Simulation summary

When ZrSiSe (zirconium silicon selenide) (#129) is calculated with HSE06, the calculated VBM–CBM gap is 0.00 eV.

We ran r2SCAN on the (0001) surface of Al3BS6 (P63) and found that its specific surface energy is 0.32 J/m2.